Calculated properties

At the RPBE on rescaled r2SCAN geometries level, cleavage through a sheet of Pt on Ta sites in the (10-10) plane of TaN (P-6m2) (WC-type structure, 2.95 Pt per nm² or 1 per 4 primitive cells of the plane, neutral cell, cut between atomic planes 1.70 Å apart, with N outermost on one side and Ta on the other) (remark: not checked against measurements; may be of another magnetic state) shows a rigid ΔW_sep per Pt atom (doped minus pure crystal) of -4.27 eV, a rigid-block cohesive strength estimated at the separation of maximum traction in r2SCAN of 36.1 GPa and a relative change in maximum cleavage stress with respect to the pristine crystal, estimated at the separation where the r²SCAN traction peaks of -34.8 %.